When a Bi_Te center (next to 6 Li and 3 Na) in hexagonal Li1 Na1 Te1 in No. 189 (5.56% Bi) is calculated with AK13, the net μ_spin per cell is 1 μB and the largest local magnetic moment (spin contribution) is 0.331 μB.
We ran AM05 on a V_In^{×} center (site 1 of 3) in monoclinic Ga1 In3 S4 in No. 6 (32-atom cell) and found that its net μ_spin per cell is 0.998 μB and its largest local magnetic moment (spin contribution) is 0.318 μB.
When a Cr_Mn center in triclinic F1 H4 Mn1 O5 P1 in No. 2 (1 in 4) is calculated with LDA+U, the net μ_spin per cell is 19 μB and the largest local magnetic moment (spin contribution) is 4.660 μB.
We ran DFT-r2SCAN on a Pd_V center (site 3 of 3) in monoclinic Ba1 O8 V3 in No. 11 (1 in 12) and found that its net μ_spin per cell is 3 μB and its largest local magnetic moment (spin contribution) is 0.681 μB.